First-principles data

When the reaction CH3CH(CH3)OH* → CH3CH(CH3)O* + H* on Rh(111) precovered with 1.9 (MeCp) per nm² (1.57 nm² cell) is calculated with r2SCAN+rVV10//rev-vdW-DF2 (remark: the same calculation in rev-vdW-DF2 missed its lab check on clean surfaces' barriers; the slab's lower magnetic state isn't used; it binds differently on the clean surface; the clean surface's cell may differ in width), the energy of the transition state less that on the clean surface, both relative to the gas is -0.02 eV.
We ran r2SCAN+rVV10//rev-vdW-DF2 on the SiCl4* → SiCl3* + Cl* elementary reaction on Si-terminated PtSi ((011) facet, axes b < a < c) with an Pt precoverage of 10.1 per nm² (A = 1.58 nm²) (remark: the same calculation in rev-vdW-DF2 missed its lab check on clean surfaces' barriers; it binds differently on the clean surface) and found that its energy of the transition state less that on the clean surface, both relative to the gas is -0.70 eV.
We ran RPBE//rev-vdW-DF2 on the reaction Ru(C6H6)(chd)* + O* → Ru(cyclo[CCHCHCHCHCH])(chd)* + OH* on Ru(10-15) precovered with 5.9 O per nm² (1.69 nm² cell, chd: 1,3-cyclohexadiene) (remark: the layer rearranges into a higher form than its reference, and a lower one may exist; the search may have missed a lower arrangement of the layer; the clean surface's cell may differ in width) and found that its energy of the transition state less that on the clean surface, both relative to the gas is 1.80 eV.
When the reaction Ir(cod)(Cp)* → Ir(cod)* + (Cp)* on Ir(111) precovered with 1.2 (Cp) per nm² (1.61 nm² cell, cod: 1,5-cyclooctadiene) is calculated with RPBE//rev-vdW-DF2 (remark: DFT didn't follow the whole path; it binds differently on the clean surface; the clean surface's value is doubtful), the energy of the transition state less that on the clean surface, both relative to the gas is 0.22 eV.
We ran RPBE//rev-vdW-DF2 on the dissociation of adsorbed MoBr4 into adsorbed MoBr3 and Br on Al-precovered Mo(110) (14.3 Al atoms per nm²) (A = 1.12 nm²) (remark: the clean surface's value is doubtful) and found that its energy of the transition state less that on the clean surface, both relative to the gas is 2.16 eV.
When the reaction Ni(CH2CHCH2)(Cp)* → Ni(CH2CHCH)(Cp)* + H* on Ni/Si-terminated NiSi(111) precovered with 4.3 I per nm² (A = 1.16 nm²) is calculated with optB88-vdW//rev-vdW-DF2 (remark: the same calculation in rev-vdW-DF2 missed its lab check on clean surfaces' barriers; the layer rearranges into a higher form than its reference, and a lower one may exist; the clean surface was searched harder than the layer; it binds differently on the clean surface), the energy of the transition state less that on the clean surface, both relative to the gas is 0.68 eV.